First-principles data

formula	symmetry	case	theory	remark	result
LiOsO3	No. 167	+1.5% equibiaxial strain in (0001)	DFT (PBEsol)	-	near-Fermi-level density of states (DOS, window half-width ≈ 0.2 eV) 0.522 states/eV per atom; strain energy 3.713 meV per atom; ⟨σ∥⟩ (tension positive) 4.184 GPa
TiB12C2	No. 166	-	optB86b-vdW	doubtful: it includes the strain energy of another functional's geometry	E_f -0.06 eV per atom